First-principles data

bare W(110), tris(methylcyclopentadienyl)yttrium adsorbed on a full inhibitor layer of aniline (bound by aniline → C6H6N* + ½ H2; 2.7 per nm²), 1.48 nm² cell, gas at 10 Pa by transition-state theory on optB88-vdW//r²SCAN+rVV10 (remark: not checked against measurements; with estimated vibrations) => log10 θeq of the intact molecule at 250 °C, neglecting reactions -3.4
clean (0001) surface of ruthenium, dicarbonyl(cyclopentadienyl)cobalt adsorbed on a full inhibitor layer of acetic acid (bound by AcOH → C2H3O2* + ½ H2; 7.6 per nm²), 1.57 nm² cell, gas at 10 Pa by transition-state theory on rev-vdW-DF2//r²SCAN+rVV10 (remark: not checked against measurements; with estimated vibrations) => log10 θeq of the intact molecule at 250 °C, neglecting reactions -10.4
a-HfO₂ with a surface OH coverage of 6.7 per nm², diethylzinc adsorbed, 1.19 nm² cell, gas at 10 Pa by transition-state theory on rev-vdW-DF2//r²SCAN+rVV10 (remark: not checked against measurements; one patch of a glass that a learned potential made) => log10 θeq of the intact molecule at 250 °C, neglecting reactions -6.5
clean TiN(100), bis(ethylcyclopentadienyl)ruthenium adsorbed on a full inhibitor layer of butanoic acid (bound by nPrCOOH → C4H7O2* + ½ H2; 5.6 per nm²), less one molecule per cell,, 1.78 nm² cell, gas at 10 Pa by transition-state theory on rev-vdW-DF2//r²SCAN+rVV10 (remark: not checked against measurements; with estimated vibrations) => log10 θeq of the intact molecule at 250 °C, neglecting reactions -9.1